With r2SCAN+rVV10, we obtain for interstitial C in Bi3SbTe6 in R-3m (an ordered alloy) (remark: this charge state isn't settled) a nearest-neighbour C–Te distance, charge state 0 of 2.08 Å.